Simulation summary

rVV10 run on ReZrSe4 (P-1, no. 2) finished: density of states within about 0.4 eV of the Fermi energy = 0.512 states/eV per atom
PBEsol run on Ti6BP2 (P-62m), neutral H interstitial, 27-atom cell finished: density of states within about 0.4 eV of the Fermi energy = 0.491 states/eV per atom
r2SCAN run on Rh3ScB2 (P6/mmm, no. 191), neutral B monovacancy (V_B), 36-atom cell finished: density of states within about 0.4 eV of the Fermi energy = 0.391 states/eV per atom
LDA run on Ga6RhY2 (P-3, no. 147), neutral N in an interstitial position (N_i), 27-atom cell finished: density of states within about 0.4 eV of the Fermi energy = 0.430 states/eV per atom
HSE06 run on Fe4Sc3Ge2Si2 (Immm, no. 71) (remark: not the ground state) finished: density of states within about 0.4 eV of the Fermi energy = 0.330 states/eV per atom, near-E_F spin polarization = -20.09 %, largest local spin magnetic moment μ_spin = 3.015 Bohr magnetons
MS2 run on Ta4Hf2SiGe3 (Amm2, no. 38) finished: density of states within about 0.4 eV of the Fermi energy = 0.326 states/eV per atom
HSE06 run on Al2TaSr3O9 (P-3m1, no. 164), Ge atom occupying an Al lattice site (Ge_Al), 1 in 6 finished: density of states within about 0.4 eV of the Fermi energy = 0.258 states/eV per atom
PBEsol run on Al6CuIr (P4/mmm, no. 123), Mn atom occupying a Cu lattice site (Mn_Cu), 1 in 4 finished: density of states within about 0.4 eV of the Fermi energy = 0.415 states/eV per atom, near-E_F spin polarization = -5.82 %, largest local spin magnetic moment μ_spin = 0.886 Bohr magnetons
PBEsol run on AlTi2 (P-62m, no. 189), neutral Ti antisite on the Al site (Ti_Al), 36-atom cell finished: density of states within about 0.4 eV of the Fermi energy = 0.878 states/eV per atom
HSE06 run on Cu5Pd5Y2 (Pmmm, no. 47) finished: density of states within about 0.4 eV of the Fermi energy = 0.261 states/eV per atom
PBEsol run on Cu3Pt2 (P4/mmm, no. 123), Fe atom occupying a Cu lattice site (Fe_Cu) (site 2 of 4), 8.33% Fe finished: density of states within about 0.4 eV of the Fermi energy = 0.648 states/eV per atom, near-E_F spin polarization = -3.44 %, net spin magnetization integrated over the cell = 3.99 Bohr magnetons, largest local spin magnetic moment μ_spin = 3.190 Bohr magnetons
BEEF-vdW run on CuPdV3 (I4mm, no. 107), neutral Pd monovacancy (v_Pd), 25-atom cell finished: density of states within about 0.4 eV of the Fermi energy = 0.965 states/eV per atom
r2SCAN run on 1T-platinum ditelluride, Ge atom occupying a Pt lattice site (Ge_Pt), 1 in 9 finished: density of states within about 0.4 eV of the Fermi energy = 0.327 states/eV per atom
r2SCAN run on CaCu4Si3 (P4/mmm) finished: density of states within about 0.4 eV of the Fermi energy = 0.349 states/eV per atom
r²SCAN+SOC run on Sr5Ge2Sb (Fmmm, no. 69), neutral Sr monovacancy (V_Sr) (9-fold site), 32-atom cell finished: density of states within about 0.4 eV of the Fermi energy = 0.307 states/eV per atom
rev-vdW-DF2 run on Sn2InMg7 (I4/mmm, no. 139) finished: density of states within about 0.4 eV of the Fermi energy = 0.279 states/eV per atom